CuGaSiO4 (Cc, monoclinic)
functional: DFT (PBE)
hole conductivity effective mass (directional harmonic mean): 3.429 mₑ

MgPbSSe (R3m, rhombohedral)
functional: rSCAN
hole conductivity effective mass (directional harmonic mean): 0.319 mₑ

In3Ga2AlSb6 (Cm, monoclinic)
functional: DFT (r2SCAN)
hole conductivity effective mass (directional harmonic mean): 0.067 mₑ

WMo3S8 (P-6m2, hexagonal), +1% biaxial strain in the (0001) plane
functional: PBE+D3(BJ)
hole conductivity effective mass (directional harmonic mean): 0.674 mₑ
strain energy Es: 2.831 meV/atom
⟨σ∥⟩ (tension positive): 2.782 GPa

LaPbAlTiO6 (P4_2/mmc, tetragonal), -2% biaxial strain in the (001) plane
functional: DFT (PBEsol)
hole conductivity effective mass (directional harmonic mean): 0.733 mₑ
strain energy Es: 11.13 meV/atom
⟨σ∥⟩ (tension positive): -7.859 GPa

K2SnF4 (I4/mmm)
functional: DFT (PBEsol)
hole conductivity effective mass (directional harmonic mean): 0.421 mₑ

InGa2Al2N5 (R3m, rhombohedral)
functional: rSCAN
hole conductivity effective mass (directional harmonic mean): 0.677 mₑ

AgMg2GaSe4 (Pmn21), +2.4% biaxial strain in the (010) plane
functional: DFT (r2SCAN)
hole conductivity effective mass (directional harmonic mean): 0.574 mₑ
strain energy Es: 7.135 meV/atom
⟨σ∥⟩ (tension positive): 1.880 GPa

Al6PAs5 (Pm, monoclinic)
functional: DFT (r2SCAN)
hole conductivity effective mass (directional harmonic mean): 0.282 mₑ

Ge3Si5 (Cm), +2% uniaxial strain along [100]
functional: DFT (PBEsol)
hole conductivity effective mass (directional harmonic mean): 0.166 mₑ
strain energy Es: 3.897 meV/atom
tension-positive uniaxial stress: 3.089 GPa

LiYF4 (R-3m)
functional: WC
remark: doubtful
hole conductivity effective mass (directional harmonic mean): 5.027 mₑ

BaCaTi2O6 (Imm2)
functional: RPBE
remark: doubtful
hole conductivity effective mass (directional harmonic mean): 1.468 mₑ

MgZnSi2N4 (Pc, monoclinic), +1.2% uniaxial strain along [010]
functional: vdW-DF2
hole conductivity effective mass (directional harmonic mean): 1.201 mₑ

Cd3MgS2Se2 (Cmm2, orthorhombic)
functional: PBEsol+D3(BJ)
hole conductivity effective mass (directional harmonic mean): 0.331 mₑ

Hf3ZrO8 (P-4m2), -3% biaxial strain in the (001) plane
functional: DFT (PBE)
remark: doubtful
hole conductivity effective mass (directional harmonic mean): 1.192 mₑ

PbCl2, sheet, on the lattice of PbBr2
functional: DFT (PBEsol)
hole conductivity effective mass (directional harmonic mean): 1.634 mₑ